Calculated properties

PBEsol run on YCuF₆ (#148) finished: theoretical widest gap near the Fermi level = 5.479 eV, theoretical gap between filled and empty levels = 0.981 eV
PBEsol run on FeCo4Al5 (P4/mmm), (110) surface, 4.0 Å film finished: mean distance to the nearest neighbour = 2.431 Å, distance between the film's outermost nuclei = 2.439 Å, shortest distance between two atoms = 2.407 Å
HSE06+D3 run on MgGa₂Te₄ (#166), nanosheet, 2 layers finished: cleavage energy = 0.18 J/m2
PBEsol run on Sc₃Ta₂NbC₆ (#12) finished: energy of formation = -0.74 eV/atom
MN15 run on RbMgSbBr6 (P312), Cl substituting for Br, 16.7% Cl finished: theoretical widest gap near the Fermi level = 5.360 eV, theoretical gap between filled and empty levels = 5.360 eV
r2SCAN run on Ca2RuNiGe2 (P-4m2), neutral Ge-on-Ca antisite, 24-atom cell finished: density of states within about 0.4 eV of the Fermi level = 0.551 states/eV per atom
r2SCAN run on PtNi₂Si₃ (#160), neutral Si_Pt defect, 24-atom cell, from the pure elements finished: defect formation energy = 0.55 eV
r2SCAN run on YScMn₂CSi₂ (#8) finished: density of states within about 0.2 eV of the Fermi level = 0.483 states/eV per atom, spin polarisation near the Fermi level = -12.56 %, largest spin moment on one atom = 1.845 μB
r2SCAN run on YFeIn₅ (#123) finished: lattice constant a = 4.605 Å, lattice constant c = 7.542 Å
OFR2 run on ZrRuFeSn (#215) finished: theoretical band gap = 0.00 eV
PBEsol run on Hf₄ZrSe₈Te₂, neutral V_Se defect (site 8 of 8) in a sheet, 30-atom cell finished: work function = 4.76 eV
HSE06 run on zinc-blende MgSe (#216) finished: theoretical widest gap near the Fermi level = 3.669 eV, theoretical gap between filled and empty levels = 3.669 eV; vs measured: band gap = 4.05 eV (zinc blende, 300 K)
MACE-MPA-0 (machine-learned potential) run on Hf2RhAl3 (R-3m) finished: bulk modulus = 138 GPa
r2SCAN+D3(BJ)-ATM run on CsBeBr₃ (#160), Se_Br defect, 1 in 27 finished: net spin moment of the cell = 1 μB, largest spin moment on one atom = 0.402 μB
r2SCAN run on CsCrP2S7 (C2), Cl substituting for S (site 1 of 4), 1 in 28 finished: lattice constant a = 8.739 Å, lattice constant b = 9.621 Å, lattice constant c = 6.933 Å, mean distance from the doped site to its 2 nearest neighbours = 2.573 Å, change in volume per atom = 0.563 %
PBEsol run on Sc₃In₅ (#65), Al_In defect (site 3 of 3), 1 in 20 finished: density of states within about 0.4 eV of the Fermi level = 0.629 states/eV per atom
PBEsol run on RbMgBi (#129) finished: theoretical smallest direct gap = 0.430 eV
r2SCAN+SOC run on Pt16Au2Ag9 (C2/m), far pair finished: density of states within about 0.4 eV of the Fermi level = 0.762 states/eV per atom
r2SCAN+D3(BJ) run on TaV₃O₁₀ (#115) (remark: doubtful) finished: lattice constant c = 4.172 Å
HSE12s run on Ag₂RhCl₆ (#148), neutral V_Cl defect, 36-atom cell finished: density of states within about 0.4 eV of the Fermi level = 0.542 states/eV per atom
GFN1-xTB (tight binding) run on HfPt₃Se₈, nanosheet finished: theoretical widest gap near the Fermi level = 0.676 eV, theoretical gap between filled and empty levels = 0.676 eV
GAM run on L12 AuCu₃, Pb_Au defect, 1 in 8 (remark: doubtful: it includes the strain energy of another functional's geometry) finished: substitution energy = 0.82 eV
HSE06+D3 run on Hf₂ZrTiSe₈ (#3), nanosheet, 2 layers finished: theoretical band gap = 0.82 eV
rVV10 run on Zr₂VSe₆ (#148), nanosheet, 2 layers finished: cleavage energy = 0.44 J/m2